DFT results

When a sheet of CoTeBr in C2/m (1 ML) is calculated with rVV10, the electron affinity is 4.59 eV.